Q: What does B3LYP-D4/C-PCM give for the second transition state in the aqueous cleavage of the B-O bond of B(OH)2-OSi(OH)3 (a cluster model of borosilicate glass) by HF with H3O⁺ (3 further explicit waters, etchant at 1 mol/L, its parts already together, associative path; at this point: H transfer)?
A: The length of the B–O bond to the leaving group is 1.459 Å and the imag. freq. (abs. value) is 465 cm^-1.

Task: estimate the LAK on r2SCAN geometries result for an O atom (bonded to 1 In and 3 Zn at 1.90 to 2.13 Å) in InGaZnO4 in a low-density amorphous state at 4.75 g/cm³ (defect-free, quenched sample 2) (remark: such values missed their lab check; a learned potential made the glass).
Answer: nuclear quadrupole coupling constant C_Q of ¹⁷O 2.82 MHz

Q: What does PBE0-D3(BJ)//ωB97X-D3(BJ) give for the gas-phase reaction Si(OCH3)3(CH2CH2CH3) + cyclo[CH2SiH2CH2SiH2] → Si(OCH3)2(CH2CH2CH3)(CH2SiH2CH2SiH2OCH3) (second reactant: a molecular model of a carbosilane ring of two Si; surface modeled: a low-k organosilicate) (remark: not checked against measurements)?
A: The activation enthalpy at 298 K relative to the separated reactants on the singlet surface is 142.4 kJ/mol.

Task: estimate the CCSD(T)//ωB97X-D3(BJ) result for the removal of one hydrogen atom from an isolated LaH3 molecule to leave LaH2 (remark: not checked against measurements).
Answer: bond dissociation energy at 0 K 2.90 eV